{"formula": "α-Si3N4", "sg": "P31c", "case": "As on N's site, on the 6c site with 3 Si neighbours at a mean 1.73 Å", "xc": "r2SCAN with HSE06 band edges", "remark": "a charge may not be stable; a further charge may be stable; the carriers may be the host's own", "highest stable charge [e]": 4}
{"formula": "O vacancy in amorphous Al2O3 stack with Pt(111) electrodes", "case": "2.2 Å from the electrode's outer plane at interface 2, at a site bonded to 2 Al + 1 Pt, 9.9×10¹³ per cm²", "xc": "HSE06", "remark": "one site in one model; run without spin; not checked against measurements", "formation energy at the electrode's Fermi level (against O2 molecules) [eV]": 3.33, "scavenging energy to move this site's O into the electrode (negative if favourable) (between the electrode's inner atoms) [eV]": 4.18, "energy to move this site's O to the nearer interface (negative if favourable) [eV]": 2.17}